Calculated properties

HSE06+rVV10 on r²SCAN+rVV10 geometries predicts that lone Mn atom on a substrate-free pristine 1T-SnS2 single layer (remark: the same calculation in r2SCAN+rVV10 missed its lab check) has a binding energy (at its deepest site, against the free atom, positive if bound) of 2.83 eV and an energy relative to the free atom (at the transition state for passing through) of 0.12 eV.
RPBE on rescaled r²SCAN geometries predicts that the C-H interstitial pair in copper dialuminide (I4/mcm) (θ phase structure, 96-site supercell, 4.55 Å apart, sharing no host neighbours, C beside 4 Al, H beside 2 Al) (remark: not checked against measurements) has a binding energy (positive if they attract) of 0.029 eV.
HSE06+rVV10 on r²SCAN+rVV10 geometries gives lone Cs atom on a substrate-free pristine 1T-ZrS2 single layer (remark: the same calculation in r2SCAN+rVV10 missed its lab check) a binding energy (at its deepest site, against the free atom, positive if bound) of 3.07 eV.
PBEsol on rescaled r²SCAN geometries gives a pair of substitutional In and Pd atoms on the Ag sublattice of elemental silver (Fm-3m) (108-site supercell, 4.12 Å apart, on lattice sites 4.11 Å apart, sharing 4 host neighbours) (remark: the same calculation in r2SCAN missed its lab check on indium's pairs in Cu and Ag; may not be converged with the k-mesh) a binding energy (positive if they attract) of -0.014 eV.
HSE06+rVV10 on r²SCAN+rVV10 geometries predicts that one Na adatom on unsupported monolayer graphene bearing a divacancy in the 555-777 configuration (remark: the same calculation in r2SCAN+rVV10 missed its lab check) has a binding energy (at its deepest site, against the free atom, positive if bound) of 2.23 eV, an energy relative to the free atom (at the transition state for passing through) of 6.82 eV, an energy relative to an adatom on the pristine sheet (at its deepest site) of -1.43 eV and an energy relative to an adatom on the pristine sheet (at the transition state for passing through) of 7.62 eV.
HSE06+rVV10 on r²SCAN+rVV10 geometries predicts that single Ir atom on freestanding monolayer h-BN with a divacancy (remark: the same calculation in r2SCAN+rVV10 missed its lab check) has a binding energy (at its deepest site, against the free atom, positive if bound) of 9.24 eV, an energy relative to the free atom (at the transition state for passing through) of -8.66 eV, an energy relative to an adatom on the pristine sheet (at its deepest site) of -8.34 eV and an energy relative to an adatom on the pristine sheet (at the transition state for passing through) of -7.76 eV.
DFT (r2SCAN) gives the substitutional-interstitial Mn-C pair (Mn on the Cu site) in copper (Fm-3m) (108-site supercell, 3.08 Å apart, sharing 3 host neighbours, C beside 6 Cu) (remark: not checked against measurements) a binding energy (positive if they attract) of 0.039 eV.
r²SCAN+rVV10 on rev-vdW-DF2 geometries predicts that Co adatom on a free-standing 1H-NbS2 monolayer with a V_S2 column vacancy (top and bottom S of the same column missing) (remark: this method missed its lab check; noisy, as this method makes the sheet falsely magnetic) has a binding energy (at its deepest site, against the free atom, positive if bound) of 4.39 eV, an energy relative to the free atom (at the transition state for passing through) of -2.89 eV, an energy relative to an adatom on the pristine sheet (at its deepest site) of -0.44 eV and an energy relative to an adatom on the pristine sheet (at the transition state for passing through) of 1.07 eV.
rev-vdW-DF2 predicts that one Cu atom on free-standing pristine monolayer 1H-TaS2 (remark: the same calculation in r2SCAN+rVV10 missed its lab check) has a binding energy (at its deepest site, against the free atom, positive if bound) of 3.06 eV, an energy relative to the free atom (at the transition state for passing through) of 0.08 eV, an energy relative to bulk Cu (at its deepest site) of 0.54 eV and an energy relative to bulk Cu (at the transition state for passing through) of 3.68 eV.
HSE06+rVV10 on r²SCAN+rVV10 geometries predicts that one hafnium atom on an unsupported 1T-SnS2 monolayer with two sulfur vacancies, one on each side, at the closest possible distance (remark: the same calculation in r2SCAN+rVV10 missed its lab check; a lower state that displaces an atom of the sheet isn't counted) has a binding energy (at its deepest site, against the free atom, positive if bound) of 7.94 eV and an energy relative to an adatom on the pristine sheet (at its deepest site) of -1.59 eV.
r²SCAN+rVV10 predicts that single W atom on suspended single-layer 1H-MoTe2 with one V_Te in the top face (remark: this method missed its lab check) has a binding energy (at its deepest site, against the free atom, positive if bound) of 6.12 eV, an energy relative to the free atom (at the transition state for passing through) of -1.60 eV, an energy relative to bulk W (at its deepest site) of 2.24 eV, an energy relative to bulk W (at the transition state for passing through) of 6.76 eV, an energy relative to an adatom on the pristine sheet (at its deepest site) of -4.47 eV and an energy relative to an adatom on the pristine sheet (at the transition state for passing through) of 0.05 eV.
r²SCAN+rVV10 gives one Rh atom on free-standing monolayer 1H-MoSe2 with a vacancy of one Mo and three of its Se neighbours (cut from the upper face) (remark: this method missed its lab check) a binding energy (at its deepest site, against the free atom, positive if bound) of 6.43 eV, an energy relative to the free atom (at the transition state for passing through) of -5.66 eV, an energy relative to bulk Rh (at its deepest site) of -0.65 eV, an energy relative to bulk Rh (at the transition state for passing through) of 0.13 eV, an energy relative to an adatom on the pristine sheet (at its deepest site) of -3.74 eV and an energy relative to an adatom on the pristine sheet (at the transition state for passing through) of -2.97 eV.